compound	symmetry	system	theory	remark	result
slab model of the orthorhombic Pca21 ZrO₂ (001) surface (free-standing, 6 cation layers)	-	polar axis c, 1×2 cell, with 2 × (OH⁻ added on the positive face and H⁺ added on the negative face), doped with 2 Al for Zr and 1 O vacancy per 53 Å² cell, dopants in the outermost cation layer at the polarization's negative face	one-shot HSE06 on r2SCAN+rVV10 orbitals and geometries	not checked against measurements; includes a lasting rearrangement of the host	solution energy (taking up corundum and giving off monoclinic ZrO2) -0.023 eV per Al
non-crystalline In–Ga–Zn oxide with [In]:[Ga]:[Zn] = 4:2:3	-	In atom (bonded to 5 O and 1 H; to 6 O without the defect; 2.26 Å from the defect) at an O vacancy holding one H (charge +1; as H on metal; the missing O was bonded to 3 In and 1 Zn; nearest metals In at 2.1 Å, In at 2.3 Å, Zn at 2.3 Å, In at 2.4 Å and Zn at 3.2 Å)	r²SCAN	such values missed their lab check, which had only other elements; a learned potential made the glass	quadrupole coupling C_Q of ¹¹⁵In 292 MHz; field-gradient asymmetry η 0.84
β-Si₃N₄(0001) functionalized with NH₂ at 6.0/nm² and NH at 6.0/nm²	-	band of the skeletal bend at CH bonded to two C and Hf (mixed with the bend of CH bonded to two C and Hf; 2 modes per cell) at the reacting site after the step N-H* + Hf(MeCp)2Me(OMe) → N-Hf(MeCp)2(OMe)* + CH4, 1.5 nm² cell	r2SCAN+rVV10	not checked against measurements; the product may have lower forms	infrared intensity (per cell, field normal to the surface) 12 km/mol
model SiOCH: methylated a-SiO₂, 2.8 Si-CH₃ nm⁻², 1.4 OH nm⁻²	-	reaction [C4H11O3Si]* + Ru(tmm)(CO)3 → [C4H11O3Si]Ru(tmm)(CO)2* + CO (Ru(tmm)(CO)3 = tricarbonyl(trimethylenemethane)ruthenium) at a full inhibitor layer of butyltrihydroxysilane (bound by Si(nBu)(OH)3 → SiC4H11O3* + H*; 2.8 per nm²), 1.45 nm² cell	r2SCAN+rVV10	an unconfirmed saddle; one patch of a glass that a learned potential made; the slab may have a lower form	reacting Ru-O distance at the transition state 2.74 Å; reacting Ru-C distance at the transition state 2.73 Å
extra N atom at an interstitial site in a stack of monoclinic HfO₂(010) between Mo(110) electrodes	-	1.4 Å from the electrode's outer plane at interface 1, 9.4×10¹³ per cm²	PBEsol	one site in one model; only its sign was checked against measurements	shift of the electron barrier (positive if the effective work function rises) 0.08 eV
rutile (100) TiO₂/SnO₂ SL	-	2 and 1 cation planes in turn, stress-free, space group Pnn2, the ideal rutile cell's axes	LDA	not checked against measurements; the rutile cell can't hold a distortion that may lower it; functionals disagree on how polar it is; the cell is polar, so this may be a frozen ferroelectric's response; undoped rutile TiO2 comes out much too soft	ionic polarization from formal charges 6.6 μC/cm²
fcc-Ir(111)/CsCl-structured RhAl(110) heterointerface	-	listed from the bottom up, matched at 15:8 surface cells, strained by up to 1.6%, close-packed rows parallel	PBEsol + spin-orbit coupling + Landauer transport	the same calculation in r2SCAN missed its lab check on sharp joins of pure metals; an idealized interface	specific resistance 2.35 fΩ m²; mean electron reflection probability (incident from the lower Ir) 85.2 %; mean electron reflection probability (incident from the upper RhAl) 38.9 %; Landauer conductance per area 0.2639 ×10¹⁵ S/m²
clean Ru(0001) surface	-	reaction [C2H3O2]* + MoO2Cl2 → Cl* + [C2H3O2]MoO2Cl* at a full inhibitor layer of acetic acid (bound by AcOH → C2H3O2* + ½ H2; 7.6 per nm²), 1.57 nm² cell	r2SCAN+rVV10	not checked against measurements; a lower path may exist; an unconfirmed saddle; the adsorbed precursor is ionized, so this holds only at about one per cell	activation barrier (from the adsorbed state) 1.52 eV
reaction MoO₂Br₂* + Si* → MoO₂Br* + SiBr* on the Mo(110) surface	-	-	optB88-vdW//rev-vdW-DF2	the same calculation in rev-vdW-DF2 missed its lab check; a lower path, on which other bonds change too, may exist	activation barrier from the separately adsorbed reactants 1.16 eV
hexagonal MoP	No. 187	cobalt diffusion by exchange with a vacancy, on P's site, paired with a vacancy of P, rich limits set by the pure elements or spontaneous vacancies, ignoring other compounds	PBEsol on r2SCAN geometries	the same calculation in r2SCAN missed its lab check; an upper bound; diffusion in real samples may be far faster	activation energy of diffusion with equilibrium vacancies (Mo-rich) 3.51 eV; activation energy of diffusion with equilibrium vacancies (P-rich) 5.03 eV
a shorted capacitor of tetragonal (P4mm) PbTiO3 (001) between Ag(001) electrodes	-	17 cation planes thick, ending in TiO2, fcc Ag strained to fit the film, abrupt single-domain model	r2SCAN+rVV10	this method missed its lab check; the electrode is strained by up to 5.0%; carriers spilled into the film in r2SCAN+rVV10, so barriers and fields reflect a pinned band edge, not the interface; includes any change in the interface's bonding	change in the electron barrier on polarization switching (pointing away from the electrode minus toward it) 1.19 eV; change in the electron barrier on polarization switching (pointing away from the electrode minus toward it, scaled to a thick film) 1.83 eV; effective screening length 0.088 Å
alpha-Al₂O₃	-	C_O-Hᵢ associate, charge 0, spin 1/2, about C1 symmetry, nucleus: Al with 5 O at 1.84 to 2.03 Å, 1 C at 1.97 Å and 1 H at 2.11 Å, 1.97 Å from the atom with the most spin	r2SCAN on HSE06 geometries	the isotropic part lacks core polarization	isotropic ²⁷Al hyperfine coupling a 38.7 MHz; axial ²⁷Al hyperfine coupling b (A∥ = a + 2b) 6.89 MHz
ligand redistribution SnCl₄(g) + AlI₃(g) → SnCl₃I(g) + AlClI₂(g)	-	-	PW6B95-D3(BJ)//ωB97X-D3(BJ)	not checked against measurements	reaction enthalpy at 298 K -33.2 kJ/mol
free-standing (001) slab of monoclinic (P21/c) ZrO₂ with 6 cation layers	-	with 1 × (3 O replaced by 2 N) on each face per 27 Å² cell	r2SCAN+rVV10	not checked against measurements	mean bond length of N bound to 4 cations (at the surface) 2.21 Å; mean Bader charge of N bound to 4 cations (at the surface) -1.73 e; mean bond length of O bound to 2 cations (at the surface) 2.04 Å; mean Bader charge of O bound to 2 cations (at the surface) -1.30 e
reaction CH₃CCH₂* + O* → CH₃CCH* + OH* on the W(110) surface	-	-	r2SCAN+rVV10//rev-vdW-DF2	not checked against measurements	reaction energy (each species adsorbed separately) -0.16 eV
gaseous Mo(OOSi(OSiH3)3)(OH)Cl4	-	-	ωB97X-D3(BJ)	-	dipole moment 3.24 D
H-terminated Si₀.₅Ge₀.₅(100)-(2×1) (one H per dimer atom)	-	surface Si atom (bonded to H, Si and Ge, and to N of the adsorbate; level with the adsorbate-free surface's top heavy atom) beside reacted Sn(NMe2)4 (split into C6H18N3Sn (on Ge) and C2H6N (on Si)), coverage 0.82 per nm²	r2SCAN on r2SCAN+rVV10 geometries	one random arrangement of the alloy; other products may be lower	Bader charge of Si (ground state) 1.56 e; Bader charge of Si (with the core hole, counting its charge) 0.63 e
C₂H₅Cl → C₂H₅ + Cl (gas phase)	-	parent molecule: chloroethane	PBE0-D3(BJ)//ωB97X-D3(BJ)	not checked against measurements	bond dissociation energy at 0 K 3.54 eV
amorphous indium gallium oxide (In:Ga = 1:2 in atomic ratio) with interstitial hydrogen	-	charge -1, as a hydroxyl whose O is bonded to Ga at 1.92 Å, Ga at 2.13 Å, In at 2.42 Å, with the next O 1.56 Å from H	r²SCAN	a learned potential made the glass; this method's wavenumbers just missed their lab check	harmonic O-H stretch wavenumber 3123 cm-1; O-H bond length 0.991 Å; Bader charge of H 0.62 e
Mo native oxide, modeled as a-MoO₃ with 4.1 OH/nm²	-	reaction [C6H6N]* + Hf(NMe2)4 → NMe2* + [C6H6N]Hf(NMe2)3 (Hf(NMe2)4 = tetrakis(dimethylamido)hafnium) at a full inhibitor layer of aniline (bound by aniline + OH* → C6H6N* + H2O; 2.7 per nm²), 1.46 nm² cell, gas at 10 Pa	transition-state theory on optB88-vdW//r2SCAN+rVV10	not checked against measurements; a structure isn't fully relaxed; an inhibitor lifts off the surface, over an unknown barrier; from a constrained structure, not a true saddle; its electronic state is in doubt; one patch of a glass that a learned potential made; with estimated vibrations	log10 of the net rate per site in s⁻¹, ignoring competing reactions (150 °C) -8.2; log10 of the net rate per site in s⁻¹, ignoring competing reactions (250 °C) -3.0; log10 of the net rate per site in s⁻¹, ignoring competing reactions (350 °C) -0.5
the gas-phase reaction Mg(CF3)2 → Mg(CF3) + CF3	-	-	a collision-limit estimate on ωB97M-V//PBE0-D3(BJ)	not checked against measurements	log10 of an upper bound on the high-pressure rate constant in s⁻¹ (200 °C) -12.1; log10 of an upper bound on the high-pressure rate constant in s⁻¹ (300 °C) -6.7; log10 of an upper bound on the high-pressure rate constant in s⁻¹ (400 °C) -3.0
wurtzite CoO(0001) with 5.7 bridging OH per nm² (a model of cobalt's native oxide)	-	reaction C2H3O2* + H2 → AcOH + H* at a full inhibitor layer of acetic acid (bound by AcOH + OH* → C2H3O2* + H2O; 5.7 per nm²), 1.40 nm² cell	HSE06-D3(BJ)//r2SCAN+rVV10	r2SCAN+rVV10 missed its lab check on layers' densities and losses; a higher saddle may lie on the way; the saddle may be that of another motion; the top comes before the co-reactant splits	activation barrier (from the adsorbed state) 0.96 eV; transition-state energy (relative to the separated reactants) 0.86 eV
gas-phase insertion MoH2Cp2 + SiCl2 → MoH(SiHCl2)Cp2	-	-	ωB97X-D3(BJ)	-	Hirshfeld charge on the Mo in the product 0.32 e; Hirshfeld charge on the Si in the product 0.15 e
Si on Ga's site with added H near the interface of amorphous HfO2 on amorphous InGaZnO4	-	2.8 Å into the amorphous InGaZnO4 from interface 1	r²SCAN	one site in one model; includes a wider rearrangement of the stack; not checked against measurements	passivation reaction energy (negative if exothermic) exchanging atoms with H2 molecules (Fermi level at mid-gap of amorphous InGaZnO4) -1.43 eV